{"formula": "zincospiroffite (Zn2Te3O8)", "xc": "py-sc-fermi, on r2SCAN's energies with HSE06's band edges", "depth of the electron chemical potential below the bottom of the conduction band at 300 K [eV]": 2.07, "base-10 logarithm of the donor concentration in solid solution (atoms/cm³)": 18.5}
{"formula": "Heusler Ni2NbSn", "xc": "r2SCAN", "crystallographic density Dx [g/cc]": 9.40, "energy relative to the most stable decomposition products [meV per atom]": 88, "atomization energy per atom [eV per atom]": 4.95, "density of states at the Fermi level [per eV per atom]": 0.51, "measured": "density = 9.34 g/cm³ (AlCu2Mn type, powder, X-ray density)"}
{"formula": "Ba3GeO5", "sg": "#140", "xc": "HSE06", "average volume per atom [Å³ per atom]": 17.3}
{"formula": "YHfN2", "sg": "#166", "case": "isolated Au impurity", "xc": "PBEsol", "gold heat of solution [eV]": 2.94, "enthalpy of dissolution per Au atom at saturation [eV]": 3.00, "Au solute misfit volume ΔV [Å^3]": 1.7}